Computed values

PBE0@PBE predicts that the (0001) surface of hexagonal germanium dioxide (7.7 Å film) has a theoretical min. direct gap of 5.148 eV. As measured, bulk GeO2 (hexagonal, quartz type, P3121) has a band gap of 6.6 eV.
DFT-HSE06 gives the (001) surface of wolframite indium tantalate (10.3 Å film) a theoretical min. direct gap of 4.377 eV.
DFT-PBEsol predicts that a (110) film of InN (indium nitride) (about 11 Å thick, with Al for the outermost In) has a theoretical min. direct gap of 0.520 eV.
HSE03 gives a sheet of magnesium tin oxide (MgSn5O6) [Cm, monoclinic] (2 layers) a theoretical min. direct gap of 2.041 eV.
r²SCAN+D3(BJ) predicts that a sheet of H4CdZnO4 [P2/m, monoclinic] (2 layers) has a theoretical min. direct gap of 2.761 eV.
HSE06@PBE predicts that the (010) surface of ordered Ge0.5Si0.5O2 [P21212, orthorhombic] (4.7 Å film) has a theoretical min. direct gap of 5.643 eV.
DFT-HSE06 gives scandium gallium oxide (ScGaO3) [R3c, rhombohedral] a theoretical min. direct gap of 5.736 eV.
DFT-PBEsol predicts that the (010) surface of indium aluminum gallium phosphide (In3AlGaP5) [Cm, monoclinic] (4.0 Å film) has a theoretical min. direct gap of 1.846 eV.